First-principles data

cubic sodium selenoantimonate, (110) surface | r2SCAN | surface energy γ: 0.23 J/m2
LaHf2Ir2 (space group I4/mmm) | r2SCAN | shear modulus: 32 GPa | elastic modulus: 89 GPa
CaCu<sub>4</sub>P<sub>2</sub> (space group R-3m, rhombohedral) | r2SCAN | computed band gap E<sub>g</sub>: 0.00 eV
MgZn2Se3 (space group Cc) | a fit to the RPA's screening (on r2SCAN's bands) | screening parameter μ: 1.18 Å⁻¹
KNb<sub>2</sub>S<sub>4</sub> (space group Imm2, orthorhombic), start: PBEsol | G0W0 from PBEsol | Fermi-level renormalisation factor Z from one-shot GW on PBEsol: 0.6 | quasiparticle band narrowing at the Fermi energy (G₀W₀ on top of PBEsol): -6 % | PBEsol+G0W0 occupied QP bandwidth: 0.59 eV
Mg<sub>2</sub>Ge<sub>2</sub>As<sub>3</sub>P (space group C2, monoclinic) | Boltzmann equation in r2SCAN | r2SCAN BTE coherent share of κ<sub>lat</sub> at room temperature: 0.53 % | max/min LTC anisotropy at room temperature (DFT-r2SCAN + BTE): 1.14 | smallest eigenvalue of the κ<sub>L</sub> tensor at room temperature (r2SCAN-BTE): 13.55 W/mK | mean relative spectral width of the phonon modes at room temperature from Boltzmann transport theory at the r²SCAN level: 0.75 % | isotropic average of the lattice thermal conductivity tensor at room temperature (Boltzmann transport, r2SCAN meta-GGA): 14.29 W/mK
Ra3Ga (space group P63/m) | r2SCAN | total magnetic moment per atom: 0.00 μ_B/atom
Sr<sub>6</sub>ScAl(BO<sub>3</sub>)<sub>6</sub> (space group R-3, rhombohedral), element: Sr | r2SCAN, harmonic | RMS displacement of Sr along one axis at 298 K (r2SCAN): 0.08 Å
MgCN<sub>2</sub> (magnesium cyanamide) (space group R-3m, rhombohedral) | r2SCAN | electronic contribution to the dielectric constant from r2SCAN: 3.22
MgSnBi2 (space group I-42d) | r2SCAN+rVV10 | visible light transmittance of a film 10 nm thick: 37 % | localised surface plasmon Q factor (−ε<sub>1</sub>/ε<sub>2</sub>) for 1064 nm light: 0.00 | spectral reflectance at 1064 nm: 48 % | polarization contrast in reflectance at 1064 nm: 3 points
Li5Ni3Ti2O10 (space group P-1) | Meep, on r2SCAN+U with the gap of HSE06 | wire-grid polarizer extinction ratio at 248 nm: 10.4 dB | TM transmittance of the wire-grid polarizer at 248 nm: 69 %
Tl<sub>2</sub>TiS<sub>4</sub> (space group Pbca, orthorhombic) | r2SCAN | shear modulus: 11 GPa | elastic modulus: 30 GPa